DFT results

amorphous InGaZnO4 (cooled at 270 K/ps), Zn atom (bonded to 4 O; 3.85 Å from the defect) at an O vacancy holding one H (charge -1; as H on metal; the missing O was bonded to 2 In and 2 Ga; nearest metals Ga at 1.8 Å, Ga at 2.3 Å, In at 2.5 Å, Zn at 3.4 Å and In at 3.5 Å) | HSE06 on r²SCAN geometries (remark: such values missed their lab check; a learned potential made the glass; the structure isn't a minimum in HSE06; it may ionize in a larger cell; metals trap two of the electrons, and in HSE06 such forms are almost never as stable as charge +1; includes a lasting rearrangement of the glass) | ⁶⁷Zn quadrupole coupling constant (C_Q): 19.8 MHz
Ta2AlC [P63/mmc], hydrogen trapped by the tantalum vacancy | r²SCAN+rVV10 on rescaled r²SCAN geometries (remark: not checked against measurements) | log10 of the vacancy concentration per host atom required to trap 50% of the H at 100 °C: -5.4 | log10 of the vacancy concentration per host atom required to trap 50% of the H at 400 °C: -3.2 | log10 of the vacancy concentration per host atom required to trap 50% of the H at 800 °C: -2.1
amorphous oxide of In and Zn in the atomic ratio 1:3, O atom (bonded to 1 In and 3 Zn; 2.82 Å from the defect) at an O vacancy (charge 0; the missing O was bonded to 1 In and 3 Zn; nearest metals Zn at 1.7 Å, In at 1.9 Å, Zn at 1.9 Å, Zn at 2.2 Å and Zn at 3.0 Å) | LAK on r²SCAN geometries (remark: such values missed their lab check; a learned potential made the glass; it may ionize in a larger cell) | ¹⁷O QCC (C_Q): 2.95 MHz
clean Cu(111) surface, inhibitor layer of benzotriazole (bound by benzotriazole → C6H4N3* + ½ H2), surface cell area 1.48 nm² | rev-vdW-DF2//r²SCAN+rVV10 (remark: r2SCAN+rVV10 missed its lab check on layers' densities and losses) | coverage-dependent reaction energy per added molecule (4 to 4.7 molecules per nm²): -0.66 eV | coverage-dependent reaction energy per added molecule (4.7 to 5.4 molecules per nm²): 0.74 eV
an extra Bi atom in organosilicate glass (SiCOH) with two methyl groups to three Si, charge -1, Fermi level at mid-gap, mean over cells' lowest sites | DD-PBE0 on r²SCAN geometries (remark: not checked against measurements; the glass is a bond-switching model) | E_sol (ref. free Bi atom): 2.78 eV
inward diffusion of H at the Ni/Si-terminated NiSi(010) surface, axes b < a < c, 1.7 H atoms/nm², from its most stable site up to 2.15 Å deep to that 2.15 to 4.3 Å deep, no tunneling | BEEF-vdW + harmonic transition-state theory on rescaled rev-vdW-DF2 geometries and vibrations (remark: not checked against measurements) | log₁₀ k (T = 200 °C, k in s⁻¹): 9.7 | log₁₀ k (T = 300 °C, k in s⁻¹): 10.4 | log₁₀ k (T = 400 °C, k in s⁻¹): 10.9
carbon (C) [Fd-3m], Os_{C} defect, most stable configuration of each charge state | hybrid DFT (HSE06) | V_rel (q = 0): 13.6 Å³ | slope of the defect formation energy versus biaxial strain in the (001) plane (tensile positive) for charge state 0: -703 meV/% | strain coefficient of the formation energy for uniaxial stress along [110], tension positive, charge state q = 0: -348 meV/%
gas-phase dissociative ionization e⁻ + HMe-amd → CH3NC(CH3)NH⁺ (rearranged) + CH3 + 2 e⁻, parent molecule: N,N'-dimethylacetamidine | r²SCAN-D4//ωB97X-D3(BJ) | minimum energy thermochemically required for the reaction at 0 K: 9.46 eV